Within GGA-PBEsol, rhombohedral Mg$_{2}$Be$_{2}$SeTe$_{3}$ [R3m, rhombohedral] is found to have a bulk modulus of 48 GPa.
tetragonal BeGeN$_{2}$ [I-42d, tetragonal] was studied in HSE06, where its volume equals 9 Å³ per atom.
monoclinic CdZn$_{2}$BeSeTe$_{3}$ [Pm, monoclinic] (at 2 GPa) was studied in HSE06, where its volume equals 26 Å³ per atom.
As measured, ZnTe (F-43m) has a band gap of 2.28 eV (zincblende, 300 K). Within WC, zincblende ZnTe is found to have a calculated band gap of 1.1 eV.